First-principles data

Formula	Symmetry	Method	Result
AgAu2GeSr	Imm2, no. 44	r2SCAN	interband part of Im ε(ω) at a photon energy of 3 eV 7.6; interband part of Im ε(ω) at a photon energy of 5 eV 4.2
Ag5Sb4	I4/mmm	r2SCAN	interband part of Im ε(ω) at a photon energy of 3 eV 13; interband part of Im ε(ω) at a photon energy of 5 eV 4.9
InMnPd2	Fm-3m, no. 225	r2SCAN	interband part of Im ε(ω) at a photon energy of 0.5 eV 13; interband part of Im ε(ω) at a photon energy of 0.75 eV 4.7; interband part of Im ε(ω) at a photon energy of 1 eV 5.4; interband part of Im ε(ω) at a photon energy of 1.25 eV 5.7; interband part of Im ε(ω) at a photon energy of 1.5 eV 6.7; interband part of Im ε(ω) at a photon energy of 2 eV 6.6
Se8SiTa4	F-43m, no. 216	r2SCAN	interband part of Im ε(ω) at a photon energy of 3 eV 6.9; interband part of Im ε(ω) at a photon energy of 5 eV 10
SrCa2Mg3	P4/mmm	r2SCAN	interband part of Im ε(ω) at a photon energy of 0.5 eV 20; interband part of Im ε(ω) at a photon energy of 0.75 eV 8.5; interband part of Im ε(ω) at a photon energy of 1 eV 11; interband part of Im ε(ω) at a photon energy of 1.25 eV 10; interband part of Im ε(ω) at a photon energy of 1.5 eV 8.5; interband part of Im ε(ω) at a photon energy of 2 eV 10
AsCaIr	Cmcm, no. 63	r2SCAN	interband part of Im ε(ω) at a photon energy of 0.5 eV 34; interband part of Im ε(ω) at a photon energy of 0.75 eV 15; interband part of Im ε(ω) at a photon energy of 1 eV 16; interband part of Im ε(ω) at a photon energy of 1.25 eV 26; interband part of Im ε(ω) at a photon energy of 1.5 eV 28; interband part of Im ε(ω) at a photon energy of 2 eV 19
Au3Ca4Pd2	P-3m1, no. 164	r2SCAN	interband part of Im ε(ω) at a photon energy of 0.5 eV 90; interband part of Im ε(ω) at a photon energy of 0.75 eV 41; interband part of Im ε(ω) at a photon energy of 1 eV 32; interband part of Im ε(ω) at a photon energy of 1.25 eV 26; interband part of Im ε(ω) at a photon energy of 1.5 eV 26; interband part of Im ε(ω) at a photon energy of 2 eV 11
InPtTi2	P4/mmm, no. 123	r2SCAN	interband part of Im ε(ω) at a photon energy of 0.5 eV 71; interband part of Im ε(ω) at a photon energy of 0.75 eV 40; interband part of Im ε(ω) at a photon energy of 1 eV 26; interband part of Im ε(ω) at a photon energy of 1.25 eV 23; interband part of Im ε(ω) at a photon energy of 1.5 eV 20; interband part of Im ε(ω) at a photon energy of 2 eV 16
NiRhZr2	Amm2, no. 38	r2SCAN	interband part of Im ε(ω) at a photon energy of 0.5 eV 80; interband part of Im ε(ω) at a photon energy of 0.75 eV 51; interband part of Im ε(ω) at a photon energy of 1 eV 38; interband part of Im ε(ω) at a photon energy of 1.25 eV 29; interband part of Im ε(ω) at a photon energy of 1.5 eV 27; interband part of Im ε(ω) at a photon energy of 2 eV 22
Cu3SnS4	P-43m	r2SCAN	interband part of Im ε(ω) at a photon energy of 0.5 eV 19; interband part of Im ε(ω) at a photon energy of 0.75 eV 4.1; interband part of Im ε(ω) at a photon energy of 1 eV 1.9; interband part of Im ε(ω) at a photon energy of 1.25 eV 1.1; interband part of Im ε(ω) at a photon energy of 1.5 eV 1.2; interband part of Im ε(ω) at a photon energy of 2 eV 2.5
Ca2NiRhSn2	Pmc2_1, no. 26	r2SCAN	interband part of Im ε(ω) at a photon energy of 0.5 eV 87; interband part of Im ε(ω) at a photon energy of 0.75 eV 44; interband part of Im ε(ω) at a photon energy of 1 eV 30; interband part of Im ε(ω) at a photon energy of 1.25 eV 22; interband part of Im ε(ω) at a photon energy of 1.5 eV 16; interband part of Im ε(ω) at a photon energy of 2 eV 9.6
ZrCrB2	Amm2	r2SCAN	interband part of Im ε(ω) at a photon energy of 3 eV 17; interband part of Im ε(ω) at a photon energy of 5 eV 12
CGaTa2	R3m, no. 160	r2SCAN	interband part of Im ε(ω) at a photon energy of 0.5 eV 15; interband part of Im ε(ω) at a photon energy of 0.75 eV 16; interband part of Im ε(ω) at a photon energy of 1 eV 17; interband part of Im ε(ω) at a photon energy of 1.25 eV 17; interband part of Im ε(ω) at a photon energy of 1.5 eV 23; interband part of Im ε(ω) at a photon energy of 2 eV 18
Au2Ca8Pd	C2/m, no. 12	r2SCAN	interband part of Im ε(ω) at a photon energy of 3 eV 3.7; interband part of Im ε(ω) at a photon energy of 5 eV 4.9
Ir3Ni2Y	P6/mmm, no. 191	r2SCAN	interband part of Im ε(ω) at a photon energy of 0.5 eV 77; interband part of Im ε(ω) at a photon energy of 0.75 eV 65; interband part of Im ε(ω) at a photon energy of 1 eV 58; interband part of Im ε(ω) at a photon energy of 1.25 eV 57; interband part of Im ε(ω) at a photon energy of 1.5 eV 40; interband part of Im ε(ω) at a photon energy of 2 eV 28
La6ScZn5	Cmmm	r2SCAN	interband part of Im ε(ω) at a photon energy of 0.5 eV 90; interband part of Im ε(ω) at a photon energy of 0.75 eV 50; interband part of Im ε(ω) at a photon energy of 1 eV 40; interband part of Im ε(ω) at a photon energy of 1.25 eV 36; interband part of Im ε(ω) at a photon energy of 1.5 eV 31; interband part of Im ε(ω) at a photon energy of 2 eV 19
Ag5Sc6Zn	Immm, no. 71	r2SCAN	interband part of Im ε(ω) at a photon energy of 3 eV 8.1; interband part of Im ε(ω) at a photon energy of 5 eV 6.7
CNSiTi3	P-3m1, no. 164	r2SCAN	interband part of Im ε(ω) at a photon energy of 3 eV 13; interband part of Im ε(ω) at a photon energy of 5 eV 9.4
AuLaPd4	Cmmm, no. 65	r2SCAN	interband part of Im ε(ω) at a photon energy of 0.5 eV 20; interband part of Im ε(ω) at a photon energy of 0.75 eV 22; interband part of Im ε(ω) at a photon energy of 1 eV 29; interband part of Im ε(ω) at a photon energy of 1.25 eV 30; interband part of Im ε(ω) at a photon energy of 1.5 eV 31; interband part of Im ε(ω) at a photon energy of 2 eV 25
InSb4Te7	P-3m1, no. 164	r2SCAN+rVV10	interband part of Im ε(ω) at a photon energy of 0.5 eV 12; interband part of Im ε(ω) at a photon energy of 0.75 eV 31; interband part of Im ε(ω) at a photon energy of 1 eV 43; interband part of Im ε(ω) at a photon energy of 1.25 eV 42; interband part of Im ε(ω) at a photon energy of 1.5 eV 45; interband part of Im ε(ω) at a photon energy of 2 eV 43
Zr2NiPdCu2Ga2	P-4m2	r2SCAN	interband part of Im ε(ω) at a photon energy of 0.5 eV 13; interband part of Im ε(ω) at a photon energy of 0.75 eV 34; interband part of Im ε(ω) at a photon energy of 1 eV 35; interband part of Im ε(ω) at a photon energy of 1.25 eV 28; interband part of Im ε(ω) at a photon energy of 1.5 eV 22; interband part of Im ε(ω) at a photon energy of 2 eV 16
CoMn3	P4/mmm, no. 123	r2SCAN	interband part of Im ε(ω) at a photon energy of 3 eV 18; interband part of Im ε(ω) at a photon energy of 5 eV 6.9
Ir2RhV	Amm2, no. 38	r2SCAN	interband part of Im ε(ω) at a photon energy of 0.5 eV 51; interband part of Im ε(ω) at a photon energy of 0.75 eV 43; interband part of Im ε(ω) at a photon energy of 1 eV 38; interband part of Im ε(ω) at a photon energy of 1.25 eV 47; interband part of Im ε(ω) at a photon energy of 1.5 eV 54; interband part of Im ε(ω) at a photon energy of 2 eV 58
AsBiRh	P2_1/c, no. 14	r2SCAN	interband part of Im ε(ω) at a photon energy of 0.5 eV 21; interband part of Im ε(ω) at a photon energy of 0.75 eV 23; interband part of Im ε(ω) at a photon energy of 1 eV 24; interband part of Im ε(ω) at a photon energy of 1.25 eV 25; interband part of Im ε(ω) at a photon energy of 1.5 eV 23; interband part of Im ε(ω) at a photon energy of 2 eV 27
cubic antiperovskite AgMn3N	-	r2SCAN	interband part of Im ε(ω) at a photon energy of 0.5 eV 19; interband part of Im ε(ω) at a photon energy of 0.75 eV 16; interband part of Im ε(ω) at a photon energy of 1 eV 14; interband part of Im ε(ω) at a photon energy of 1.25 eV 14; interband part of Im ε(ω) at a photon energy of 1.5 eV 14; interband part of Im ε(ω) at a photon energy of 2 eV 18
Au2Mg3Zn	P4/mmm, no. 123	r2SCAN	interband part of Im ε(ω) at a photon energy of 3 eV 3.4; interband part of Im ε(ω) at a photon energy of 5 eV 2.7
Co3Ga16Sc4	P4/mmm, no. 123	r2SCAN	interband part of Im ε(ω) at a photon energy of 0.5 eV 32; interband part of Im ε(ω) at a photon energy of 0.75 eV 36; interband part of Im ε(ω) at a photon energy of 1 eV 44; interband part of Im ε(ω) at a photon energy of 1.25 eV 36; interband part of Im ε(ω) at a photon energy of 1.5 eV 36; interband part of Im ε(ω) at a photon energy of 2 eV 29
YbCd2Sb2	P-3m1	r2SCAN+rVV10	interband part of Im ε(ω) at a photon energy of 3 eV 24; interband part of Im ε(ω) at a photon energy of 5 eV 8.7
Ir5La2Rh2	R-3m, no. 166	r2SCAN	interband part of Im ε(ω) at a photon energy of 0.5 eV 119; interband part of Im ε(ω) at a photon energy of 0.75 eV 62; interband part of Im ε(ω) at a photon energy of 1 eV 48; interband part of Im ε(ω) at a photon energy of 1.25 eV 42; interband part of Im ε(ω) at a photon energy of 1.5 eV 45; interband part of Im ε(ω) at a photon energy of 2 eV 32
Bi2Pd7Se2	C2/m, no. 12	r2SCAN	interband part of Im ε(ω) at a photon energy of 3 eV 13; interband part of Im ε(ω) at a photon energy of 5 eV 6.7
Ni8IrS8	Fm-3m	r2SCAN	interband part of Im ε(ω) at a photon energy of 3 eV 9.6; interband part of Im ε(ω) at a photon energy of 5 eV 4.6
Ir2NiGa	P4/mmm	r2SCAN	interband part of Im ε(ω) at a photon energy of 0.5 eV 58; interband part of Im ε(ω) at a photon energy of 0.75 eV 50; interband part of Im ε(ω) at a photon energy of 1 eV 46; interband part of Im ε(ω) at a photon energy of 1.25 eV 37; interband part of Im ε(ω) at a photon energy of 1.5 eV 33; interband part of Im ε(ω) at a photon energy of 2 eV 26